Simulation summary

ordered Hf₀.₅Zr₀.₅SSe, 2D form, -2% biaxial strain in its plane / optB86b-vdW / computed band gap: 0.4 eV
Hf2HgN2 (space group P4mm) / DFT (PBEsol) / energy of formation: -1.1 eV per atom
epsilon-FeSi (space group P213) / DFT (PBE) / volume: 11 Å³ per atom
CrSi (space group P213), +1% uniaxial strain along [111] / DFT (PBEsol) / density of states within about 0.2 eV of the Fermi level: 1.061 states/eV per atom / energy relative to the unstrained cell: 1.161 meV/atom / uniaxial stress, positive in tension: 3.248 GPa
ordered MoS₀.₅Se₁.₅ (space group Pmn2₁, no. 31), -1.6% biaxial strain in the (001) plane / rev-vdW-DF2 / volume: 19 Å³ per atom
S (space group P3₁21, no. 152) / r2SCAN meta-GGA / shear modulus (Hill average): 6.65 GPa / Young's modulus (Hill average): 16.91 GPa / elastic constant C11: 8.61 GPa / elastic constant C12: 3.33 GPa / elastic constant C13: 6.25 GPa [lab value: S (Fddd): Young's modulus = 19.5 GPa; S (amorphous, glassy): shear modulus = 2.1 GPa (273 K)]
ordered Al₀.₅In₀.₅N (space group Cm, no. 8), +0.75% biaxial strain in the (001) plane / DFT (PBEsol) (remark: doubtful) / mean electronic relative permittivity: 6.226 / long-wavelength refractive index (mean over directions): 2.495
FeNi₃B₂ (space group Fmm2, no. 42) / DFT (PBEsol) / density of states within about 0.2 eV of the Fermi level: 0.810 states/eV per atom / spin polarisation near the Fermi level: -28.90 % / largest spin moment on one atom: 1.826 μB
InS, 2D form, +1.5% uniaxial strain in its plane, at right angles to a shortest lattice vector / HSE06@PBE / ionization potential: 6.8 eV
CuSnO₃ (space group R32, no. 155) / vdW-DF-cx (remark: doubtful: the run may have ended in a false, metastable or unconverged electronic or spin state) / net moment: 0.0 μB per atom
ordered Hg₀.₅Mg₀.₅S₀.₇₅Se₀.₂₅ (space group P3m1, no. 156) / DFT (PBEsol) / shear modulus (Hill average): 15.55 GPa / Young's modulus (Hill average): 42.66 GPa / elastic constant C11: 79.52 GPa / elastic constant C12: 48.85 GPa / elastic constant C13: 41.05 GPa / elastic constant C33: 78.92 GPa
ZrWSi₂ (space group Pmmm, no. 47), at 6 GPa / r2SCAN+rVV10 / density of states within about 0.2 eV of the Fermi level: 0.508 states/eV per atom / mean Fermi velocity: 5.842 10⁵ m/s
rutile IrO₂, at 4 GPa / vdW-DF2 / computed band gap: 0.0 eV [lab value: IrO2 (rutile, P42/mnm) at ambient pressure: band gap = 0 eV (metallic, no gap)]
MgSn₅O₆ (space group Cm, no. 8), at 10 GPa / MACE-MPA-0+D3(BJ) (machine-learned potential) / volume: 15 Å³ per atom
LiRhPtBi (space group F4̄3m, no. 216), at 6 GPa / DFT (PBEsol) / lattice constant a: 6.302 Å / density: 13.64 g/cm³ / mean distance to the nearest neighbour: 2.729 Å / shortest distance from Li to its first shell of neighbours: 2.729 Å / longest distance from Li to its first shell of neighbours: 2.729 Å / change in volume: -4.137 %
Pb₂BiNbO₆ (space group Pmm2, no. 25) / r2SCAN+rVV10 (remark: doubtful) / hole mass (harmonic mean over directions): 1.433 m_e
ordered AlSb₀.₂₅As₀.₇₅ (space group P4̄3m, no. 215) / DFT (PBEsol) / computed band gap: 0.6 eV
HfMoN₂ (space group P3̄m1, no. 164) / RPBE (remark: doubtful) / density of states within about 0.2 eV of the Fermi level: 0.297 states/eV per atom
Hf₂Sn₃O₁₀ (space group Cmmm, no. 65) / DFT (PBE) / density: 7.598 g/cm³ / mean distance to the nearest neighbour: 2.093 Å / lattice constant a: 6.858 Å / lattice constant b: 6.880 Å / lattice constant c: 16.18 Å / mean distance from the Hf site to its 6 nearest neighbours: 2.100 Å
W3MoS8 (space group Imm2), -1.5% uniaxial strain along [100] / PBE+D3(BJ) / longest distance from W to its first shell of neighbours: 2.411 Å / mean transverse strain: 0.251 %
Lu2Si2O7 (space group C2/m) / DFT (PBE) / lowest optical phonon at the zone centre (negative if imaginary): 87.69 cm⁻¹
RbKNb2O6 (space group P4/mmm), -0.8% uniaxial strain along [001] / r2SCAN meta-GGA / volume: 13 Å³ per atom
ordered SnPbS₁.₅Te₀.₅, 2D form / SCAN (remark: doubtful) / electron affinity: 2.8 eV
ordered Ta₀.₅Nb₀.₅N (space group Pmmn, no. 59), at 2.5 GPa / r2SCAN+rVV10 / density of states within about 0.2 eV of the Fermi level: 0.396 states/eV per atom
MoSiC2 (space group P-4m2), +2% biaxial strain in the (001) plane / DFT (PBE) / lattice constant a: 3.203 Å / lattice constant c: 4.721 Å / density: 5.075 g/cm³ / mean distance to the nearest neighbour: 1.963 Å / shortest distance from Mo to its first shell of neighbours: 2.048 Å / longest distance from Mo to its first shell of neighbours: 2.048 Å
ordered SnZr₀.₅Ti₀.₅O₃ (space group P4/mmm, no. 123) / DFT (PBEsol) / energy of formation: -2.3 eV per atom
MoSSe (space group P3̄m1, no. 164) / GW (G0W0@PBE) (remark: doubtful) / computed smallest direct gap: 2.173 eV
ordered TlGaS₁.₅Se₀.₅ (space group Pm, no. 6) / DFT (PBE) / volume: 25 Å³ per atom
ordered Rb₀.₅Li₀.₅TaO₃ (space group Fm3̄m, no. 225), at 2.5 GPa / AM05 (remark: doubtful) / hole mass (harmonic mean over directions): 1.463 m_e
Ge13Si3 (space group Cm), -0.5% uniaxial strain along [010] / Tersoff (force field) / energy relative to the unstrained cell: 0.254 meV/atom / uniaxial stress, positive in tension: -0.722 GPa
La₂FeAlO₆ (space group C2/m, no. 12) / DFT (PBE) / shortest distance from Al to its first shell of neighbours: 1.924 Å / longest distance from Al to its first shell of neighbours: 1.936 Å
MoVN₂ (space group Pmm2, no. 25) / SCAN / density of states within about 0.2 eV of the Fermi level: 0.461 states/eV per atom / mean Fermi velocity: 3.899 10⁵ m/s